| crystal | symmetry | system | method | remark | result |
|---|---|---|---|---|---|
| diamond cubic Si | - | complex of a native silicon interstitial and a substitutional bismuth impurity, net spin 1 μB at charge 0 and 0 μB at charge -1 | DD-r2SCAN | it has rearranged away from the named sites; such values missed their lab check | reorganisation energy λ for q = 0, starting at the q = -1 equilibrium geometry 0.04 eV; S (q = 0, from the q = -1 geometry) 1.9; effective phonon energy ħΩ in charge state 0, along the 0/-1 configuration coordinate 19 meV; reorganisation energy λ for q = -1, starting at the q = 0 equilibrium geometry 0.04 eV; S (q = -1, from the q = 0 geometry) 1.9; effective phonon energy ħΩ in charge state -1, along the 0/-1 configuration coordinate 19 meV |
| α-quartz SiO2 | P3_221, no. 154 | complex of a native oxygen interstitial and phosphorus incorporated on the silicon sublattice, net spin 1 μB at charge 0 and 0 μB at charge -1, in a metastable form at charge 0 | r2SCAN | from an extrapolated curve; such values missed their lab check | reorganisation energy λ for q = 0, starting at the q = -1 equilibrium geometry 1.69 eV |
| zinc blende InP | - | rhodium incorporated on the indium sublattice | r2SCAN+rVV10 with HSE06 band edges | unreliable, as a larger cell changes the relaxation energy greatly | relaxation energy for electron capture in charge state +1 0.23 eV |
| HfO2 | Pca21 | In on Hf's site, net spin 2 μB at charge +1 and 1 μB at charge 0 | HISS | the same atoms are lower as another defect; such values missed their lab check | reorganisation energy λ for q = +1, starting at the q = 0 equilibrium geometry 1.34 eV; S (q = +1, from the q = 0 geometry) 42; effective phonon energy ħΩ in charge state +1, along the +1/0 configuration coordinate 27 meV; reorganisation energy λ for q = 0, starting at the q = +1 equilibrium geometry 1.46 eV; S (q = 0, from the q = +1 geometry) 43; effective phonon energy ħΩ in charge state 0, along the +1/0 configuration coordinate 29 meV |
| rutile TiO2 | - | gold incorporated on the titanium sublattice, net spin 1 μB at charge -2 and 0 μB at charge -3, in a metastable form at charge -2 | DD-r2SCAN | depends on the cell's size; a lower state was found; such values missed their lab check | reorganisation energy λ for q = -2, starting at the q = -3 equilibrium geometry 0.71 eV; S (q = -2, from the q = -3 geometry) 15; effective phonon energy ħΩ in charge state -2, along the -2/-3 configuration coordinate 37 meV; reorganisation energy λ for q = -3, starting at the q = -2 equilibrium geometry 0.64 eV; S (q = -3, from the q = -2 geometry) 15; effective phonon energy ħΩ in charge state -3, along the -2/-3 configuration coordinate 30 meV |
| cubic diamond (C) | - | substitutional platinum impurity, net spin 2 μB at charge 0 and 3 μB at charge -1, in a metastable form at charge 0 | r2SCAN | such values missed their lab check | reorganisation energy λ for q = 0, starting at the q = -1 equilibrium geometry 0.19 eV; S (q = 0, from the q = -1 geometry) 5.1; effective phonon energy ħΩ in charge state 0, along the 0/-1 configuration coordinate 37 meV; reorganisation energy λ for q = -1, starting at the q = 0 equilibrium geometry 0.17 eV; S (q = -1, from the q = 0 geometry) 5.0; effective phonon energy ħΩ in charge state -1, along the 0/-1 configuration coordinate 35 meV |
| β-Ga2O3 | - | complex of a missing oxygen atom and calcium incorporated on the gallium sublattice, on the Ga site with 4 O neighbours at a mean 1.84 Å and the O site with 3 Ga neighbours at a mean 1.91 Å, net spin 2 μB at charge +3 and 1 μB at charge +2 | r2SCAN | one charge would lose its carrier to a band; from an extrapolated curve; such values missed their lab check | reorganisation energy λ for q = +3, starting at the q = +2 equilibrium geometry 0.70 eV; S (q = +3, from the q = +2 geometry) 18 |
| 4H-SiC | P63mc | Mg on Si's site next to Si on C's site, on the hexagonal site of Si and the quasi-cubic site of C, net spin 1 μB at charge +1 and 0 μB at charge 0, in a metastable form at charge 0 | r2SCAN | it has rearranged away from the named sites; one charge is never the lowest (negative U); such values missed their lab check | reorganisation energy λ for q = +1, starting at the q = 0 equilibrium geometry 0.38 eV; S (q = +1, from the q = 0 geometry) 15; effective phonon energy ħΩ in charge state +1, along the +1/0 configuration coordinate 20 meV; reorganisation energy λ for q = 0, starting at the q = +1 equilibrium geometry 0.62 eV; S (q = 0, from the q = +1 geometry) 25; effective phonon energy ħΩ in charge state 0, along the +1/0 configuration coordinate 22 meV |
| c-BN | - | silicon incorporated on the boron sublattice, net spin 0 μB at charge +1 and 1 μB at charge 0 | HSE06 | one charge is never the lowest (negative U); depends on the cell's size; such values missed their lab check | reorganisation energy λ for q = +1, starting at the q = 0 equilibrium geometry 0.26 eV; S (q = +1, from the q = 0 geometry) 2.1; effective phonon energy ħΩ in charge state +1, along the +1/0 configuration coordinate 95 meV; reorganisation energy λ for q = 0, starting at the q = +1 equilibrium geometry 0.21 eV; S (q = 0, from the q = +1 geometry) 1.8; effective phonon energy ħΩ in charge state 0, along the +1/0 configuration coordinate 67 meV |
| beta-Si3N4 | - | technetium incorporated on the silicon sublattice, net spin 1 μB at charge +2 and 2 μB at charge +1 | HISS | such values missed their lab check | reorganisation energy λ for q = +2, starting at the q = +1 equilibrium geometry 0.76 eV; S (q = +2, from the q = +1 geometry) 13; effective phonon energy ħΩ in charge state +2, along the +2/+1 configuration coordinate 48 meV; reorganisation energy λ for q = +1, starting at the q = +2 equilibrium geometry 0.79 eV; S (q = +1, from the q = +2 geometry) 13; effective phonon energy ħΩ in charge state +1, along the +2/+1 configuration coordinate 49 meV |
| zinc blende GaAs | - | complex of a missing arsenic atom and carbon incorporated on the arsenic sublattice, net spin 1 μB at charge +1 and 0 μB at charge 0 | r2SCAN | one charge is never the lowest (negative U); one charge would lose its carrier to a band; from an extrapolated curve; such values missed their lab check | reorganisation energy λ for q = +1, starting at the q = 0 equilibrium geometry 0.61 eV |
| wurtzite GaN | P6_3mc, no. 186 | complex of a missing gallium atom and beryllium incorporated on the gallium sublattice, net spin 3 μB at charge -1 and 2 μB at charge -2, in a metastable form at charge -2 | HSE06 | the spin is unsure; such values missed their lab check | reorganisation energy λ for q = -1, starting at the q = -2 equilibrium geometry 0.50 eV; S (q = -1, from the q = -2 geometry) 12; effective phonon energy ħΩ in charge state -1, along the -1/-2 configuration coordinate 34 meV; reorganisation energy λ for q = -2, starting at the q = -1 equilibrium geometry 0.50 eV; S (q = -2, from the q = -1 geometry) 11; effective phonon energy ħΩ in charge state -2, along the -1/-2 configuration coordinate 36 meV |
| zinc blende GeSi | F-43m, no. 216 | cerium incorporated on the silicon sublattice | r2SCAN with HSE06 band edges | not converged with the cell's size; a charge may not be stable; unreliable, as a larger cell changes the relaxation energy greatly; not checked against measurements | E_rel (h⁺ capture at q = -1) 0.24 eV; average phonon energy ⟨ħω⟩ for hole trapping at a defect of charge -1 18 meV |
| antimonselite (Sb2Se3) | - | gold incorporated on the antimony sublattice, on the 4c site with 6 Se neighbours at a mean 2.95 Å | HSE06 | a charge may not be stable; unreliable, as a larger cell changes the relaxation energy greatly | relaxation energy for electron capture in charge state -1 0.47 eV; mean phonon energy ħω for electron capture at q = -1 12 meV |
| α-Al2O3 | R-3c, no. 167 | complex of a missing oxygen atom and yttrium incorporated on the aluminum sublattice, net spin 0 μB at charge +2 and 1 μB at charge +1, in a metastable form at charge +2 | HSE06 | such values missed their lab check | reorganisation energy λ for q = +2, starting at the q = +1 equilibrium geometry 1.38 eV; S (q = +2, from the q = +1 geometry) 21; effective phonon energy ħΩ in charge state +2, along the +2/+1 configuration coordinate 55 meV; reorganisation energy λ for q = +1, starting at the q = +2 equilibrium geometry 1.38 eV; S (q = +1, from the q = +2 geometry) 21; effective phonon energy ħΩ in charge state +1, along the +2/+1 configuration coordinate 56 meV |
| cubic Y2O3 | Ia-3 | Cl on O's site, net spin 1 μB at charge 0 and 2 μB at charge -1 | r2SCAN | from an extrapolated curve; such values missed their lab check | reorganisation energy λ for q = -1, starting at the q = 0 equilibrium geometry 1.17 eV; S (q = -1, from the q = 0 geometry) 31 |
| InGaZnO4 | P2/m, no. 10 | complex of the hydrogen interstitial and nitrogen incorporated on the oxygen sublattice, with its cations ordered, on the O site with 2 Ga + 2 Zn neighbours at a mean 2.03 Å, net spin 1 μB at charge +3 and 0 μB at charge +2, in a metastable form at charge +2 | DD-r2SCAN | one charge is never the lowest (negative U); the pair isn't bound at some charges; such values missed their lab check | reorganisation energy λ for q = +3, starting at the q = +2 equilibrium geometry 1.41 eV; S (q = +3, from the q = +2 geometry) 52; effective phonon energy ħΩ in charge state +3, along the +3/+2 configuration coordinate 24 meV; reorganisation energy λ for q = +2, starting at the q = +3 equilibrium geometry 1.61 eV; S (q = +2, from the q = +3 geometry) 48; effective phonon energy ħΩ in charge state +2, along the +3/+2 configuration coordinate 30 meV |
| HfSiO4 | I41/amd | Sn on Hf's site, net spin 1 μB at charge -1 and 0 μB at charge -2 | HISS | one charge is never the lowest (negative U); such values missed their lab check | reorganisation energy λ for q = -1, starting at the q = -2 equilibrium geometry 1.40 eV; S (q = -1, from the q = -2 geometry) 28; effective phonon energy ħΩ in charge state -1, along the -1/-2 configuration coordinate 45 meV; reorganisation energy λ for q = -2, starting at the q = -1 equilibrium geometry 1.43 eV; S (q = -2, from the q = -1 geometry) 30; effective phonon energy ħΩ in charge state -2, along the -1/-2 configuration coordinate 43 meV |
| monoclinic ZrO2 | P2_1/c, no. 14 | selenium incorporated on the oxygen sublattice, on the O site with 4 Zr neighbours at a mean 2.21 Å, net spin 0 μB at charge +6 and 1 μB at charge +5, in a metastable form at charge +6 | DD-r2SCAN | it has rearranged away from the named sites; one charge is never the lowest (negative U); an unsure charge correction; such values missed their lab check | reorganisation energy λ for q = +6, starting at the q = +5 equilibrium geometry 2.01 eV; reorganisation energy λ for q = +5, starting at the q = +6 equilibrium geometry 3.16 eV |
| HfZrO4 | Pc, no. 7 | complex of a missing zirconium atom and a missing oxygen atom, on the O site with 2 Hf + 1 Zr neighbours at a mean 2.11 Å, net spin 0 μB at charge +2 and 1 μB at charge +1, in a metastable form at charge +2 | HISS | a lower electronic state was found; such values missed their lab check | reorganisation energy λ for q = +2, starting at the q = +1 equilibrium geometry 1.58 eV; reorganisation energy λ for q = +1, starting at the q = +2 equilibrium geometry 2.15 eV |
| zircon-type ZrSiO4 | - | missing oxygen atom, net spin 0 μB at charge +2 and 1 μB at charge +1 | DD-r2SCAN | one charge is never the lowest (negative U); such values missed their lab check | reorganisation energy λ for q = +2, starting at the q = +1 equilibrium geometry 2.75 eV; reorganisation energy λ for q = +1, starting at the q = +2 equilibrium geometry 1.76 eV |
| hexagonal La2O3 | P-3m1, no. 164 | antimony incorporated on the lanthanum sublattice, net spin 1 μB at charge +1 and 0 μB at charge 0 | HSE06 | one charge is never the lowest (negative U); such values missed their lab check | reorganisation energy λ for q = +1, starting at the q = 0 equilibrium geometry 1.11 eV; S (q = +1, from the q = 0 geometry) 30; effective phonon energy ħΩ in charge state +1, along the +1/0 configuration coordinate 32 meV; reorganisation energy λ for q = 0, starting at the q = +1 equilibrium geometry 1.25 eV; S (q = 0, from the q = +1 geometry) 35; effective phonon energy ħΩ in charge state 0, along the +1/0 configuration coordinate 31 meV |
| rutile SnO2 | P42/mnm | C on O's site, net spin 1 μB at charge +3 and 0 μB at charge +2 | HSE06 | it has rearranged away from the named sites; the same atoms are lower as another defect; such values missed their lab check | reorganisation energy λ for q = +3, starting at the q = +2 equilibrium geometry 2.26 eV |
| antiferrodistortive SrTiO3 | - | gold incorporated on the titanium sublattice, net spin 1 μB at charge -2 and 0 μB at charge -3 | HISS | one charge is never the lowest (negative U); depends on the cell's size; may include a distortion of the host itself; such values missed their lab check | reorganisation energy λ for q = -2, starting at the q = -3 equilibrium geometry 1.77 eV; reorganisation energy λ for q = -3, starting at the q = -2 equilibrium geometry 1.96 eV |